## AuCu3-type YIn3 (Pm-3m)
PBEsol+SOC results
D(E) averaged from about 0.2 eV below to about 0.2 eV above EF: 0.455 states/eV per atom

## Co1 Ga5 Y1 (P4/mmm, No. 123), (001) biaxial strain, ε = +3%
PBE results
D(E) averaged from about 0.2 eV below to about 0.2 eV above EF: 0.334 states/eV per atom
E_strain: 15.05 meV per atom
average in-plane stress (tensile positive): 4.525 GPa

## LaAuCdCu (F-43m), at 4 GPa
PBE results
D(E) averaged from about 0.2 eV below to about 0.2 eV above EF: 0.858 states/eV per atom
⟨vF⟩: 4.615 10⁵ m/s

## Nb1 Si4 Ti1 W2 (Pmm2, No. 25), +2.4% uniaxial deformation along [100], cell otherwise fixed
PBE results
D(E) averaged from about 0.2 eV below to about 0.2 eV above EF: 0.502 states/eV per atom
E_strain: 5.659 meV per atom
uniaxial stress σ (positive in tension): 5.014 GPa

## ordered Ta₀.₄Nb₀.₆C (P-6m2, No. 187), using the Ta₂Nb₃N₅ cell parameters
PBE results
D(E) averaged from about 0.2 eV below to about 0.2 eV above EF: 0.725 states/eV per atom

## Ag3 Co3 Fe2 (P4mm, No. 99), +0.75% strain applied along the [001] axis
LDA results
D(E) averaged from about 0.2 eV below to about 0.2 eV above EF: 0.790 states/eV per atom
largest single-site spin moment (m_max): 2.735 μ_B
E_strain: 0.149 meV per atom
uniaxial stress σ (positive in tension): 0.647 GPa

## Ir1 Mn6 N2 Ni1 (P4/mmm, No. 123), external pressure of 2.5 GPa
r²SCAN results
D(E) averaged from about 0.2 eV below to about 0.2 eV above EF: 1.167 states/eV per atom

## BaCaVO4 (I4mm), -1.5% biaxial strain in the (100) plane
PBE results
remark: doubtful: the k-mesh, or the interpolation on it, may be too coarse
D(E) averaged from about 0.2 eV below to about 0.2 eV above EF: 0.361 states/eV per atom

## Co1 Mn1 O6 Sr2 (P4/mmm, No. 123)
PBEsol results
D(E) averaged from about 0.2 eV below to about 0.2 eV above EF: 0.591 states/eV per atom
degree of spin polarisation around EF: 13.52 %
largest single-site spin moment (m_max): 2.435 μ_B

## ordered Hf₀.₆Ti₀.₄N (C2/m, No. 12), (100) biaxial strain, ε = +0.75%
PBE results
D(E) averaged from about 0.2 eV below to about 0.2 eV above EF: 0.397 states/eV per atom
E_strain: 1.802 meV per atom
average in-plane stress (tensile positive): 3.461 GPa

## N4 Nb2 Ta1 Zr1 (P2/m, No. 10), external pressure of 2.5 GPa
LAK results
D(E) averaged from about 0.2 eV below to about 0.2 eV above EF: 0.397 states/eV per atom

## Al3 Pt1 Rh2 (Cmmm, No. 65)
PBE results
D(E) averaged from about 0.2 eV below to about 0.2 eV above EF: 0.264 states/eV per atom
free-carrier plasma energy averaged over all directions: 5.860 eV
orientation-averaged ρλ product: 12.97 10⁻¹⁶ Ω m²